gas-phase dissociative electron attachment e⁻ + LaCl2(OiPr) → LaCl(OiPr) + Cl⁻
functional: r²SCAN-D4//ωB97X-D3(BJ)
remark: not checked against measurements
thermochemical threshold energy at 0 K: 1.67 eV

dissociative electron attachment to gas-phase MoBr2(CO)3 yielding Br⁻ and MoBr(CO)3
functional: B2GP-PLYP-D3(BJ)//ωB97X-D3(BJ)
remark: not checked against measurements; a ground state's spin is unsure
thermochemical threshold energy at 0 K: -0.61 eV

Sb⁺ + O + 2e⁻ channel of gas-phase SbO electron ionization
functional: ωB97M-V//ωB97X-D3(BJ)
remark: not checked against measurements; an atom's spin-orbit lowering may be too small
thermochemical threshold energy at 0 K: 12.68 eV

dissociative electron ionisation of an isolated RhH(PF3)4 molecule giving neutral Rh(PF3)4, H⁺ and 2 outgoing electrons
functional: ωB97M-V//ωB97X-D3(BJ)
remark: not checked against measurements
thermochemical threshold energy at 0 K: 16.70 eV